Simulation summary

Crystal; Symmetry; Case; Theory; Remark; Result
m-ZrO₂; -; C–Ge defect pair (CO–GeZr), charge +2, at a 3-fold site of O, C1 symmetry, local vibrational mode: the highest of 2, mainly a stretch of O-C; r2SCAN meta-GGA; its lab check passed, but had no case like this; "harmonic wavenumber 1427 cm-1; harmonic wavenumber (¹³C in place of ¹²C at the defect's C) 1390 cm-1; harmonic wavenumber (¹⁸O in place of ¹⁶O at an O 1.27 Å from the defect's C) 1406 cm-1"
cubic InAl₃P₄; P4̄3m; H at an interstitial site (Hᵢ), ordered alloy; DD-RSH-CAM; "a lower state may be missing; this method missed its lab check"; "highest stable charge 1 e; lowest stable charge -1 e"
cubic InP; F4̄3m; In recoil, E_recoil = 14.3 eV, single run, T = 0 K, N = 144 atoms, CN = 4 (P), PKA direction [0.34 0.92 -1], 49° off the PKA→P bond vector, impact parameter b = 1.0 Å to In 4.0 Å ahead; r²SCAN molecular dynamics; -; "time of the highest potential energy 190.9 fs; distance of the struck atom from its site (at the highest potential energy) 4.23 Å; closest In-In approach in the cell 2.28 Å; closest In-P approach in the cell 2.18 Å; closest P-P approach in the cell 3.03 Å"
cubic Si; Fd3̄m; Ag_i at the 90° Shockley partial, Burgers vector 1/6⟨112⟩, line along ⟨110⟩, glide plane (111), core structure: glide set, with the single-period reconstruction, one defect per 15.4 Å of line; r2SCAN meta-GGA; "this method missed its lab check; the clean core has a lower form, which was corrected for"; binding energy to the dislocation (positive if they attract, charge +1) 0.99 eV
acid hydrolysis of the Zr–O bond in the ZrO₂ cluster model Zr(OH)₃-OZr(OH)₃ by aqueous H₃O⁺; -; without additional explicit water molecules, etchant 1 mol L⁻¹, hydrolysis route; ωB97M-V/SMD//B3LYP-D4; "this method missed its lab check; includes the metal's uptake of water; the metal may hold too few waters; with so few waters the separated reactants lie too high, so the etchant seems too reactive; forms with a further bridge, which can be much lower, were left out"; "electronic energy of the reactant complex relative to the separated reactants -135.0 kJ/mol; electronic energy of the transition state relative to the separated reactants (Zr-O breaks) -67.6 kJ/mol; electronic energy of the product complex relative to the separated reactants -72.2 kJ/mol"
I-covered Nb(110) at a coverage of 6.5 I atoms/nm², starting from the clean surface; -; periodic surface cell, 0.92 nm² in area; r²SCAN+rVV10; -; "mean Bader charge before the modification (surface Nb bonded to 1 I of the added atoms) -0.10 e; mean Bader charge after the modification (surface Nb bonded to 1 I of the added atoms) 0.17 e; mean length of the intact back bonds to Nb before the modification (surface Nb bonded to 1 I of the added atoms) 2.827 Å; mean length of the intact back bonds to Nb after the modification (surface Nb bonded to 1 I of the added atoms) 2.828 Å"
tetragonal SrTiO₃; -; Al–H defect pair (Al(Ti)–Hᵢ), charge +1, spin 1/2, about C1 symmetry, nucleus: Sr with 1 H at 2.44 Å and 11 O at 2.54 to 2.87 Å, 2.85 Å from the atom with the most spin; DD-PBE0 on HSE06 geometries; some of the distortion may be the host's own; net spin on the atom (in its Voronoi cell) -0.004 electrons
cubic Mg₃CdTe₄; P4̄3m; B substitutional on Te (BTe), ordered alloy; DD-RSH-CAM; -; "distance from the B atom to its nearest neighbour, Te (charge +2) 2.27 Å; displacement of the B atom from the lattice site (charge +2) 2.11 Å; distance from the B atom to its nearest neighbour, Cd (charge 0) 2.43 Å; displacement of the B atom from the lattice site (charge 0) 0.04 Å; distance from the B atom to its nearest neighbour, Cd (charge -1) 2.27 Å; displacement of the B atom from the lattice site (charge -1) 0.08 Å"
Cl_i in amorphous InGaZnO₄ generated with a cooling rate of 3 K/ps; -; where at charge -1 it settles as chloride, Cl forming a 2.41 Å bond to Ga and a 2.42 Å bond to Zn, Fermi level at the bottom of the conduction band, ½Cl₂ as the reference state; HSE06 (relaxed in HSE06); "a learned potential made the glass; not checked against measurements; one site in one model; includes a lasting rearrangement of the glass"; formation energy (charge -1) -0.94 eV
β-Si₃N₄(0001) functionalized with NH₂ at 6.0/nm² and NH at 6.0/nm²; -; band of the symmetric N-H stretch of NH2 bonded to Hf and Si (one mode per cell) at the reacting site after the step N-Hf(NH2)(NMe2)2* + NH3 → N-Hf(NH2)2(NMe2)* + HNMe2 (earlier: Hf(NMe2)4 binds at N-H and loses NMe2 as HNMe2, then NH3 replaces the grafted group's NMe2 with NH2, releasing HNMe2), computational cell 1.5 nm² in area; r²SCAN+rVV10; the product may have lower forms; "mean length of the stretching bonds 1.016 Å; Cartesian force constant between the bond's two atoms (along the bond) 40.2 eV/Å²"
reaction of Ru(cymene)(tmm) with CH₃ in the gas phase to form Ru(cyclo[C(CH(CH₂)(CH₃))CHCHC(CH₃)CHCH])(tmm) + CH₄; -; cymene: p-cymene, tmm: trimethylenemethane; ωB97X-D3(BJ); -; "reaction entropy at 298 K and 1 bar -1.5 J/(mol K); zero-point contribution to the reaction enthalpy 0.3 kJ/mol"
gaseous ZnEt(NHMe); -; name: ethyl(methylamido)zinc; G0W0@ωB97X-D3(BJ)//ωB97X-D3(BJ); -; binding energy of occupied level 1 (counted from the highest, with levels of like energy grouped) 8.2 eV